Calculated properties

1. HCl + GeF3(NH2) reaction yielding NH3 + GeF3Cl in water, un-ionized molecules at 1 M in pure water, without explicit solvation: PBE0-D3(BJ)/SMD//B3LYP-D4 (remark: checked against only a few measurements) Gibbs free energy change for the reaction at 25 °C -14.4 kJ mol⁻¹
2. adsorbate-free Mo(110), Co atom (in C11H10Co2O5; bonded to 4 C and Co, and to Mo of the surface) of the adsorbed product of the step CCTBA → CO* + C11H10Co2O5* (CCTBA dissociates at its Co-C bond), at a coverage of 0.89/nm²: r2SCAN on r2SCAN+rVV10 geometries (remark: the product may have lower forms) ground-state Bader charge of Co 0.43 e, Bader charge of Co with the core hole (hole charge included) 0.31 e, adsorbate Bader electron gain in the core-hole state (overstates charge transfer) 0.97
3. reaction Ru(tmm)(CO)3* → Ru(tmm)(CO)2* + CO* on Ru(10-15) precovered with 2.4 tmm per nm², 1.69 nm² cell, tmm: trimethylenemethane: harmonic transition-state theory on RPBE//rev-vdW-DF2 (remark: may be too fast, as any rise to the separated fragments isn't counted) log10 of the reactive sticking probability at 300 °C, assuming no blocking by the layer -15.9
4. intermediate 2 of Si(OH)3-NHSi(NH2)3 + H2O (Si–N scission, H3PO4-assisted, aqueous, silicon nitride cluster model), 3 further explicit waters, etchant at 1 mol/L, associative path; at this point: adduct: ωB97M-V/SMD//B3LYP-D4 Si-N Wiberg bond order (bond to the leaving group) 0.70, IAO net charge q(Si) of the central atom 1.83 e, IAO atomic charge on the departing N atom -1.19 e
5. non-crystalline Ga-Zn oxide of metal composition Ga:Zn = 1:2, Zn atom (bonded to 4 O; to 3 O without the defect; 3.23 Å from the defect) at interstitial H (charge -1; as a hydroxyl; nearest metals Zn at 2.4 Å, Zn at 2.5 Å, Zn at 2.6 Å, Zn at 2.6 Å and Ga at 3.2 Å): r²SCAN (remark: such values missed their lab check; a learned potential made the glass; metals trap two of the electrons, and in HSE06 such forms are almost never as stable as charge +1; includes a lasting rearrangement of the glass) ⁶⁷Zn quadrupole coupling constant (C_Q) 38.3 MHz, EFG asymmetry parameter η 0.20
6. non-crystalline Ga-Zn oxide of metal composition Ga:Zn = 1:1, Ga atom (bonded to 4 O; 1.98 Å from the defect) at an O vacancy (charge 0; the missing O was bonded to 2 Ga and 1 Zn; nearest metals Ga at 1.4 Å, Zn at 1.8 Å, Ga at 2.0 Å, Zn at 3.1 Å and Zn at 3.2 Å): HSE06 on r2SCAN geometries (remark: such values missed their lab check; a learned potential made the glass) NQCC C_Q for Ga-71 30.2 MHz
7. InP (indium phosphide) [F-43m], ordered substitutional alloy with Ge occupying 1/8 of the In sites, cell formula In7GeP8, SG F-43m, charge 0, shear plane (111), shear direction [11-2], other σ_ij = 0: r²SCAN bond distance r_In–P (bond with the largest elongation, shear strain 38.5%) 2.697 angstrom, bond distance r_In–P (bond with the largest elongation, shear strain 42%) 2.752 angstrom
8. SiH3CH3* → SiH2CH3* + H* on CoSi2(111), Si-terminated, 5.4 CH3 nm⁻² precoverage, supercell area of 1.12 nm²: harmonic transition-state theory on RPBE//rev-vdW-DF2 (remark: the surface itself rearranges; DFT didn't follow the whole path) log10 k_b (s⁻¹ per site, unit coverages) at 300 °C 0.5, log10 of the reactive sticking probability at 300 °C, assuming no blocking by the layer -11.8
9. α-cristobalite SiO2(101) with 4.9 single silanols per nm², etch step (*O)2HfF2 + HF(g) → (*O)HfF3 + *OH (HF breaking the Hf-O back bond; once the site has reacted with 1 HF; Hf in place of the reacting Si atom; the site also has a dative bond to *OH), 1.63 nm² cell: r2SCAN+rVV10 (remark: not checked against measurements; the path runs on past a lower adduct) reaction energy ΔE_r (product relative to isolated reactants) -0.65 eV
10. wurtzite zinc oxide [P6_3mc], complex formed by a Li-on-Zn substitution and a Zn vacancy, charge -1, spin 1, about C1 symmetry, nucleus: Zn with 4 O at 1.95 to 1.97 Å, 1.97 Å from the atom with the most spin, the lower in isotropic coupling's size of 2 such: HSE (remark: the isotropic part lacks core polarization) ⁶⁷Zn HFC tensor eigenvalue of least magnitude -8.09 MHz, ⁶⁷Zn principal hyperfine coupling constant (intermediate in magnitude) -10.7 MHz, largest-magnitude principal value of the ⁶⁷Zn hyperfine tensor -11.8 MHz
11. W(CH3O)Cl4 + CH3OH → W(CH3O)2Cl3 + HCl (gas-phase protonolysis): ωB97X-D3(BJ) entropy change of the reaction at 298 K and 1 bar -23.8 J/(mol K), zero-point energy difference (products minus reactants) -8.8 kJ mol⁻¹
12. interstitial O near a-SiO2 on a-InGaZnO4, model 2, distance to interface 2 = 5.2 Å, in a-InGaZnO4, CN(O) = 1 at q = +2, CN(Si) = 1 and CN(Zn) = 2 at q = -2: HISS (remark: one site in one model; the glass itself may hold the carrier; its depth differs with its charge; the same calculation in HSE06 missed its lab check) (+2/+1) charge transition level above the VBM of amorphous InGaZnO4 0.91 eV
13. Si-terminated PtSi(011) with one Pt atom 1.0 Å below the surface replaced by H, axes b < a < c, H sits at the side of the vacancy, whose formation is included: BEEF-vdW on rescaled rev-vdW-DF2 geometries (remark: the same calculation in rev-vdW-DF2 missed its lab check on pure metals; metastable, as the impurity lies lower away from the site) ΔE_sub for H replacing Pt, gas-phase ½ H2 and solid Pt references 1.94 eV, seg. energy (ref. like site at depth 4.0 Å, negative favors this site) -0.41 eV
14. 4H-silicon carbide [P6_3mc], complex formed by a Mg-on-Si substitution and a P-on-C substitution, 4H polytype, charge -1, on the C site with 4 Si at 1.89 Å and the Si site with 4 C at 1.88 to 1.89 Å, atom: Si with 3 C at 1.86 to 1.88 Å and 1 P at 2.12 Å, 2.1 Å from the defect: r²SCAN ground-state Bader charge of Si 2.65 e, change in Si Bader charge relative to the perfect crystal -0.08 e
15. Si(100)-(2×1), with one OH and one H on each dimer, and every OH on the same side of the row, C atom (in C3HCoNO4; bonded to O and Co; one of 3 alike) of reacted Co(CO)3(NO) (turned into C3HCoNO4 (with H from the slab, on Si)), coverage 0.85 per nm²: HSE06 ΔSCF on r2SCAN+rVV10 geometries (remark: not checked against measurements; the surface is metastable, as it has a lower form; other products may be lower; less sure, as electrons probably drifted into a level that the hole pulls down) XPS chemical shift of C 1s vs. C bonded to O and Co in the free Co(CO)3(NO) molecule -2.35 eV
16. clean GaN(10-10), band of the antisymmetric Ga-N stretch of NH bonded to three Ga (2 modes per cell) at the reacting site after the step H2O(g) → OH* + H* (at two bonded surface atoms (bare Ga and bare N)), 1.3 nm² cell: rev-vdW-DF2 (remark: the product may have lower forms; less sure, as it couples to atoms that were held) harmonic band position averaged over modes with intensities as weights 572 1/cm